With hybrid DFT (HSE06), we obtain for the Zn_Hf defect in melt-quenched amorphous Hf33.33O66.67 (at.%) (arithmetic mean over sites) (remark: this method failed its lab check; a learned potential made the glass) a (0/1-) CTL above the VBM of 2.04 eV, a (0/1-) CTL below the CBM of 3.57 eV, a (1-/2-) CTL above the VBM of 1.14 eV and a (1-/2-) CTL below the CBM of 4.48 eV.

With r²SCAN+rVV10, we obtain for melt-quenched amorphous Ge12As31Sb9Se48 (remark: a learned potential made the glass; this method failed its lab check; its conductivities tend to be low) a kAF (T = 300 K) of 0.144 W/(m K) and a coefficient of thermal diffusivity at room temperature of 0.107 mm²/s.

With r²SCAN+rVV10, we obtain for melt-quenched amorphous (SiO2)0.83(P2O5)0.105(Li2O)0.064 (remark: a learned potential made the glass) a κ_min (Cahill-Pohl, 300 K) of 1.0 W/(m K), a κ_min (Cahill-Pohl, high-T limit) of 1.1 W/(m K), a longitudinal sound velocity vl of 5.40 km/s and a transverse speed of sound of 3.30 km/s.

With DFT (r2SCAN), we obtain for melt-quenched amorphous W36Si14N50 (remark: a learned potential made the glass) a harmonic vibrational heat capacity per unit mass at 500 K of 0.282 kJ/(kg K) and a harmonic vibrational heat capacity per unit mass at 600 K of 0.293 kJ/(kg K).